Calculated properties

r2SCAN+rVV10 gives TlGaI4 (space group P2_1/c) a cV(298 K) of 0.187 J/(g K).
r2SCAN + spin-orbit coupling predicts that AgHg2AlTe4 (space group I-42m) (remark: The undoped crystal's own electrons and holes change the coefficient by 10 μV/K or more up to 10¹⁸ per cm³ at 600 K and up to 10¹⁹ at 900 K, and the second set's often at heavier doping and lower temperature too. Those values, of which some even have their sign reversed, hang on the gap, and on giving electrons and holes the same relaxation time. r2SCAN usually makes a gap too narrow. HSE06 gives these bands a gap of 0.74 eV) has an intrinsic charge-carrier density (ni, 300 K) of 2.6e+15 per cm³, an intrinsic charge-carrier density (ni, 600 K) of 2.5e+17 per cm³ and an intrinsic charge-carrier density (ni, 900 K) of 1.6e+18 per cm³.
DFT-r2SCAN gives wurtz-kesterite Ag2CdSnS4 a refractive index for light polarized along the b axis of 2.554, a refractive index for light polarized along z of 2.558 and a n (E ∥ a) of 2.595.
r2SCAN and r2SCAN+rVV10 gives Zn3In2Te6 (space group R3) (remark: signs depend on the cell's orientation) an electro-optic coefficient r33 of -7.95 pm/V, an electro-optic coefficient r13 of 2.73 pm/V, an electro-optic coefficient r51 of 2.03 pm/V, an electro-optic coefficient r11 of -0.44 pm/V, an electro-optic coefficient r41 of 0.10 pm/V and an electro-optic coefficient r22 of -0.03 pm/V.
r2SCAN + spin-orbit coupling predicts that holes in BiSiTe3 (space group P-31m) (remark: The undoped crystal's own electrons and holes change the coefficient by 10 μV/K or more up to 10¹⁹ per cm³ at 600 K and up to 10¹⁹ at 900 K, and the second set's often at heavier doping and lower temperature too. Those values, of which some even have their sign reversed, hang on the gap, and on giving electrons and holes the same relaxation time. r2SCAN usually makes a gap too narrow. HSE06 gives these bands a gap of 0.34 eV) has a Seebeck coefficient (1e+18 cm⁻³ doping, 600 K) of 28 μV/K, a Seebeck coefficient (1e+19 cm⁻³ doping, 600 K) of 317 μV/K, a Seebeck coefficient (1e+20 cm⁻³ doping, 600 K) of 186 μV/K and a Seebeck coefficient (1e+21 cm⁻³ doping, 600 K) of 77 μV/K.
DFT-r2SCAN predicts that CsAlO2 (space group Fd-3m) has an E_form of -2.77 eV atom⁻¹.
DFT-r2SCAN predicts that Cu3NbSe2S2 (space group Cmm2) (remark: signs depend on the cell's orientation) has a piezoelectric stress coefficient e15 of 0.09 C/m2, a piezoelectric stress coefficient e24 of -0.13 C/m2, a piezoelectric stress coefficient e31 of 0.07 C/m2, a piezoelectric stress coefficient e32 of -0.13 C/m2 and a piezoelectric stress coefficient e33 of 0.00 C/m2.
HSE06 + spin-orbit coupling predicts that Cu3PSe4 (space group I-42m) has a Sa (undoped, 600 K) of -206 μV/K, a Sa (undoped, 900 K) of -116 μV/K, a thermopower S (undoped, c direction, 600 K) of 60 μV/K and a thermopower S (undoped, c direction, 900 K) of 135 μV/K.
r2SCAN + spin-orbit coupling gives holes in lithium hexafluorotitanate (Li2TiF6) (space group P4_2/mnm) a Seebeck coefficient (1e+18 cm⁻³ doping, 900 K) of 814 μV/K, a Seebeck coefficient (1e+19 cm⁻³ doping, 900 K) of 616 μV/K, a Seebeck coefficient (1e+20 cm⁻³ doping, 900 K) of 418 μV/K and a Seebeck coefficient (1e+21 cm⁻³ doping, 900 K) of 227 μV/K.
DFT-r2SCAN predicts that SrPt(BO3)2 (space group R-3) has a phonon cutoff frequency of 1353 cm-1, a highest LO phonon frequency at Γ of 1351 cm-1, a mean phonon frequency of 527 cm-1, a Debye temperature θD from the average phonon frequency of 1011 K, a maximum phonon gap width Δω_max of 243 cm-1 and a zero-point vibrational energy (ZPVE) of 98.1 meV atom⁻¹.
DFT-r2SCAN gives LaNiGa3 (space group I4mm) a plasma frequency of 4.8 eV, an rms Fermi velocity of 0.60 ×10⁶ m/s, an electronic density of states N(EF) for both spin directions of 0.47 per eV per atom, an electron–phonon coupling constant λ of 0.47, a transport e-ph coupling strength (λtr) of 0.46 and a λtr-weighted median phonon energy of 13 meV.
DFT-r2SCAN predicts that theta-alumina (space group C2/m) has a CBM shift per unit temperature at 300 K excluding lattice expansion of -0.27 meV/K, a conduction band edge shift due to zero-point motion in a fixed cell of -259 meV and a conduction band edge shift at 300 K (fixed lattice) of -295 meV.
r2SCAN+rVV10 and r2SCAN gives SrYAgTeSe2 (space group Cmcm) an effective LO phonon energy ħω_LO of 21 meV.
DFT-r2SCAN predicts that B2AsP (space group I-42d) has a u_rms of B along c at 298 K of 0.062 Å, a √⟨u_⊥c²⟩ of B at 298 K of 0.062 Å, a u_rms of As along c at 298 K of 0.052 Å, a √⟨u_⊥c²⟩ of As at 298 K of 0.052 Å, a u_rms of P along c at 298 K of 0.053 Å and a √⟨u_⊥c²⟩ of P at 298 K of 0.053 Å.
DFT-r2SCAN gives NiRh2Se4 (space group C2/m) an E_form of -0.43 eV atom⁻¹.
DFT-r2SCAN gives CsNa2Be6(BO3)5 (space group C2) a 1D u_rms(Cs) at 0 K of 0.054 Å, a 1D u_rms(Na) at 0 K of 0.068 Å, a 1D u_rms(Be) at 0 K of 0.058 Å, a 1D u_rms(B) at 0 K of 0.053 Å and a 1D u_rms(O) at 0 K of 0.060 Å.